bismuth tungsten oxide (space group #64) by rev-vdW-DF2 (remark: doubtful) → hole mass (harmonic mean over directions) 1.918 m_e
Ti3Si3N8 (space group P-6) by PBE → hole mass (harmonic mean over directions) 1.832 m_e